| Formula | System | Theory | Remark | Result |
|---|---|---|---|---|
| (111)-oriented Si with 100% of its top-layer atoms carrying one CH₃ apiece | etch step (*Si)3Si(CH3) + HF(g) → (*Si)2SiF(CH3) + *SiH (HF breaking the Si-Si back bond), 1.15 nm² cell | transition-state theory on r²SCAN+rVV10 | this method missed its lab check on barriers; a lower path may exist | log10 of the rate of crossing the barrier in s⁻¹ (from the gas at 1 Torr, per free site, 25 °C) -32.8; log10 of the rate of crossing the barrier in s⁻¹ (from the gas at 1 Torr, per free site, 250 °C) -17.6; log10 of the rate of crossing the barrier in s⁻¹ (from the gas at 1 Torr, per free site, 600 °C) -9.3; log10 of the rate constant of crossing the barrier in s⁻¹ (from the adsorbed state, 25 °C) -26.4 |
| α-cristobalite SiO₂(101) slab terminated by 4.9 single Si–OH groups per nm² of surface | etch step (*O)3SiF + CF4(g) → (*O)2SiF2 + *OCF3 (CF4 breaking the Si-O back bond), 1.63 nm² cell | transition-state theory on HSE06-D3(BJ)//r²SCAN+rVV10 | r2SCAN+rVV10 missed its lab check on barriers | log10 of the rate of crossing the barrier in s⁻¹ (from the gas at 1 Torr, per free site, 25 °C) -58.8; log10 of the rate of crossing the barrier in s⁻¹ (from the gas at 1 Torr, per free site, 250 °C) -32.7; log10 of the rate of crossing the barrier in s⁻¹ (from the gas at 1 Torr, per free site, 600 °C) -18.6; log10 of the rate constant of crossing the barrier in s⁻¹ (from the adsorbed state, 25 °C) -50.7; log10 of the rate constant of crossing the barrier in s⁻¹ (from the adsorbed state, 250 °C) -23.9 |